Calculated properties

compound	system	theory	remark	SAM thickness (uncoated surface's top atom to molecules' top atom, H atoms excluded) [Å]
clean NiAl(110)	ordered monolayer of the phosphonic acid C8H19O3P (R-PO(OH)2 → RPO3* + H2, R = octyl), 3.46 molecules per square nanometre, with 2 in the computational cell	rev-vdW-DF2	this kind of calculation missed its lab check; the molecules pull a cation off the surface, and may etch it	9.8
bare Pt(111)	ordered monolayer of C6H6O (R-OH → RO* + ½ H2, R = phenyl), 3.75 molecules per nm², 1 per cell	rev-vdW-DF2	this kind of calculation missed its lab check	4.5
4H-polytype SiC(0001) with every topmost Si atom bearing one OH	ordered monolayer of the silanetriol C11H26O3Si (O-H* + R-Si(OH)3 → O-Si(OH)2R* + H2O, R = undecyl), 3.49 molecules per square nanometre, with 2 in the computational cell	rev-vdW-DF2	this kind of calculation missed its lab check; on the hexagonally stacked one of this polytype's two terraces; the silanes aren't cross-linked	11.1
clean h-La$_2$O$_3$(0001) surface	ordered monolayer of the amine C8H19N (R-NH2 → RNH2*, R = octyl), 4.99 molecules per square nanometre, with 2 in the computational cell	rev-vdW-DF2	this kind of calculation missed its lab check	9.8
clean GaN(10$\bar{1}$0)	ordered monolayer of the amine C8H19N (R-NH2 → RNH2*, R = octyl), 4.06 molecules per square nanometre, with 2 in the computational cell	rev-vdW-DF2	this kind of calculation missed its lab check; protons moved, so the layer isn't quite the equation's product	8.7
β-Si3N4(0001) with 6.0 OH and 6.0 NH per nm²	ordered monolayer of the silanetriol C6H3F5O3Si (O-H* + R-Si(OH)3 → O-Si(OH)2R* + H2O, R = pentafluorophenyl), 4 molecules per nm², 2 per cell	rev-vdW-DF2	this kind of calculation missed its lab check; the silanes aren't cross-linked	6.9
bare Co(0001)	ordered monolayer of the sulfonic acid C6H6O3S (R-SO3H → RSO3* + ½ H2, R = phenyl), 3.17 molecules per nm², 1 per cell	rev-vdW-DF2	this kind of calculation missed its lab check	5.6
Ir(111) (clean surface)	ordered monolayer of the phosphonic acid C6H7O3P (R-PO(OH)2 → RPO3* + H2, R = phenyl), 3.93 molecules per square nanometre, with 2 in the computational cell	rev-vdW-DF2	this kind of calculation missed its lab check	7.1
clean ZrN(100)	ordered monolayer of the carboxylic acid C11H5F17O2 (R-COOH → RCOO* + ½ H2, R = 1H,1H,2H,2H-perfluorodecyl), 2.73 molecules per square nanometre, with 2 in the computational cell	rev-vdW-DF2	this kind of calculation missed its lab check	12.8
Cu(110) (clean surface)	ordered monolayer of the phosphonic acid C4H11O3P (R-PO(OH)2 → RPO3H* + ½ H2, R = butyl), 3.72 molecules per square nanometre, with 1 in the computational cell	rev-vdW-DF2	this kind of calculation missed its lab check	6.3
Nb(110) (clean surface)	ordered monolayer of the amine C4H11N (R-NH2 → RNH2*, R = butyl), 4.34 molecules per square nanometre, with 1 in the computational cell	rev-vdW-DF2	this kind of calculation missed its lab check	6.8
TiO$_2$(101) (anatase, clean surface)	ordered monolayer of the carboxylic acid C8H8O2 (R-COOH → RCOO* + H*, R = benzyl, H* on a surface anion), 2.58 molecules per square nanometre, with 1 in the computational cell	rev-vdW-DF2	this kind of calculation missed its lab check	4.5